Computed values

BaHfS<sub>3</sub> (barium hafnium sulfide) in R-3c, #167; r2SCAN shifted to the HSE06 gap; refractive index at long wavelengths: 2.70; electronic permittivity: 7.31; refractive index at 589 nm: 3.20; birefringence at long wavelengths: 0.012; birefringence at 589 nm: 0.108; onset of direct absorption at 1 per μm: 2.09 eV
CsLiTlCl3 in P21/m; r2SCAN+rVV10; energy of formation: -1.8 eV/atom
CaLaY<sub>2</sub> in R-3m, #166; DFT-r2SCAN; reflectance (450 nm): 63 %; reflectance (550 nm): 61 %; reflectance (633 nm): 63 %; reflectance (650 nm): 63 %
Pt2Sb in Aea2; DFT-r2SCAN; field gradient Vzz (Sb): 10.3 ×10²¹ V/m²; field gradient's asymmetry (Sb): 0.70; quadrupole coupling size (Sb): 135 MHz; highest NQR line (Sb): 37.5 MHz
Sc<sub>6</sub>Fe<sub>2</sub>Bi in Immm, #71; DFT-r2SCAN; theoretical band gap: 0.0 eV
Li<sub>4</sub>Dy<sub>3</sub>ScSe<sub>8</sub> in R-3m, #166; DFT-HSE06 (remark: 4f levels left out); theoretical band gap: 2.2 eV
CrNi4Ru in C2/m; DFT-r2SCAN; resistivity times mean free path along worst axis: 13.9 ×10⁻¹⁶ Ω m²
Ag3Bi3SnSe8 in R-3m; r2SCAN+rVV10; energy of formation: -0.3 eV/atom